First-principles data

Ba$_{2}$HfO$_{8}$Si$_{2}$ (space group P4bm)
functional: MACE-MPA-0 (machine-learned potential)
elastic constant C11: 188.4 GPa
elastic constant C12: 72.81 GPa
elastic constant C13: 49.76 GPa
elastic constant C33: 83.76 GPa
elastic constant C44: -11.62 GPa

AsBrCd$_{2}$ (space group R3m)
functional: DFT (LDA)
remark: doubtful: the cell is unstable against strain in DFT
elastic constant C11: 59.33 GPa
elastic constant C12: 64.22 GPa
elastic constant C13: 15.46 GPa
elastic constant C33: 38.14 GPa
elastic constant C44: 4.68 GPa

AsBN$_{2}$ (space group R3m)
functional: DFT (LDA)
remark: doubtful: the cell is unstable against strain in DFT
elastic constant C11: 520.4 GPa
elastic constant C12: 98.46 GPa
elastic constant C13: 3.32 GPa
elastic constant C33: 27.05 GPa
elastic constant C44: -15.13 GPa

GeZn$_{2}$ (space group Fm-3m)
functional: PET-OMat-S (machine-learned potential)
elastic constant C11: 39.45 GPa
elastic constant C12: 51.69 GPa
elastic constant C44: -11.96 GPa

InSSbTe$_{2}$ (space group R3m)
functional: optB88-vdW
elastic constant C11: 38.68 GPa
elastic constant C12: 54.99 GPa
elastic constant C13: 17.19 GPa
elastic constant C33: 33.22 GPa
elastic constant C44: -0.04 GPa

fcc W
functional: vdW-DF
remark: doubtful: the cell is unstable against strain in DFT
elastic constant C11: 60.60 GPa
elastic constant C12: 388.1 GPa
elastic constant C44: -136.0 GPa

YGaN2 (space group R-3m)
functional: PET-OMat-S (machine-learned potential)
elastic constant C11: 286.2 GPa
elastic constant C12: 134.1 GPa
elastic constant C13: 87.23 GPa
elastic constant C33: 316.9 GPa
elastic constant C44: 51.29 GPa

Au$_{2}$CuSn (space group P-6m2)
functional: PET-OMat-S (machine-learned potential)
remark: doubtful: it relaxed to a cell whose proportions differ from the given one's by over 8%
elastic constant C11: 75.27 GPa
elastic constant C12: 80.54 GPa
elastic constant C13: 80.07 GPa
elastic constant C33: 102.3 GPa
elastic constant C44: 34.31 GPa

SmB5P (space group P4mm)
functional: SevenNet-0 (machine-learned potential)
elastic constant C11: 255.8 GPa
elastic constant C12: 34.23 GPa
elastic constant C13: 26.29 GPa
elastic constant C33: 53.50 GPa
elastic constant C44: -9.41 GPa

MgPbS$_{2}$ (space group P-4m2)
functional: MACE-MPA-0 (machine-learned potential)
remark: doubtful: the cell is unstable against strain in DFT
elastic constant C11: 51.56 GPa
elastic constant C12: 22.28 GPa
elastic constant C13: 33.83 GPa
elastic constant C33: 66.76 GPa
elastic constant C44: -10.60 GPa

PS$_{4}$Sc (space group I-4)
functional: PET-OMAD-S+D3(BJ) (machine-learned potential)
remark: doubtful: the cell is unstable against strain in DFT
elastic constant C11: 68.48 GPa
elastic constant C12: 23.31 GPa
elastic constant C13: 19.80 GPa
elastic constant C33: 26.33 GPa
elastic constant C44: 19.04 GPa

LaScO3 (space group P3m1)
functional: SevenNet-0 (machine-learned potential)
elastic constant C11: 148.1 GPa
elastic constant C12: 146.8 GPa
elastic constant C13: 52.14 GPa
elastic constant C33: 96.00 GPa
elastic constant C44: 42.11 GPa

Au2O (space group Pn-3m)
functional: PBEsol+D3
elastic constant C11: 117.0 GPa
elastic constant C12: 123.5 GPa
elastic constant C44: -3.68 GPa

Na2O (space group Pn-3m)
functional: DFT (PBE)
elastic constant C11: 26.88 GPa
elastic constant C12: 30.38 GPa
elastic constant C44: 14.24 GPa

Cd (space group R-3m)
functional: PET-MAD-S 1.6 (machine-learned potential)
elastic constant C11: 62.06 GPa
elastic constant C12: 52.51 GPa
elastic constant C13: 37.24 GPa
elastic constant C33: 43.87 GPa
elastic constant C44: -8.90 GPa

cubic O$_{2}$Zr (space group Fm-3m)
functional: DFT (PBE)
remark: doubtful
elastic constant C11: 519.9 GPa
experiment: C11 = 410 GPa (cubic, single crystal)

ZnFeO2 (space group P4/mmm)
functional: PET-OMat-S (machine-learned potential)
elastic constant C11: 284.6 GPa
elastic constant C12: 192.1 GPa
elastic constant C13: 25.58 GPa
elastic constant C33: 186.7 GPa
elastic constant C44: -24.40 GPa

GeHScSr (space group P3m1), in the SrAlGeH lattice
functional: DFT (PBEsol)
elastic constant C11: 116.8 GPa
elastic constant C12: 74.54 GPa
elastic constant C13: 69.57 GPa
elastic constant C33: 10.43 GPa
elastic constant C44: 38.66 GPa

Li$_{2}$Se$_{2}$Ta (space group P-4m2)
functional: DFT (PBEsol)
remark: doubtful: the cell is unstable against strain in DFT
elastic constant C11: -48.03 GPa
elastic constant C12: 136.8 GPa
elastic constant C13: 36.78 GPa
elastic constant C33: 50.56 GPa
elastic constant C44: -10.85 GPa

HfZrO4 (space group P-4m2)
functional: DFT (PBE)
elastic constant C11: 350.6 GPa
elastic constant C12: 220.6 GPa
elastic constant C13: 55.05 GPa
elastic constant C33: 264.1 GPa
elastic constant C44: -2.76 GPa

Al$_{2}$CuPt (space group P-3m1)
functional: EAM (force field)
elastic constant C11: 53.96 GPa
elastic constant C12: 89.04 GPa
elastic constant C13: 62.61 GPa
elastic constant C33: 81.33 GPa
elastic constant C44: 39.74 GPa

PbSeTeZn (space group R3m)
functional: vdW-DF
remark: doubtful: the cell is unstable against strain in DFT
elastic constant C11: 31.20 GPa
elastic constant C12: 42.54 GPa
elastic constant C13: 6.79 GPa
elastic constant C33: 20.95 GPa
elastic constant C44: -11.55 GPa

Pb$_{2}$S$_{2}$SeZn (space group P-3m1)
functional: PET-OMat-S (machine-learned potential)
elastic constant C11: 50.81 GPa
elastic constant C12: 68.35 GPa
elastic constant C13: 43.00 GPa
elastic constant C33: 92.96 GPa
elastic constant C44: 18.17 GPa

ClHgNZn (space group P3m1)
functional: PET-OMat-S+D3(BJ) (machine-learned potential)
remark: doubtful: the cell is unstable against strain in DFT
elastic constant C11: 68.20 GPa
elastic constant C12: 87.38 GPa
elastic constant C13: 11.64 GPa
elastic constant C33: 55.91 GPa
elastic constant C44: 2.22 GPa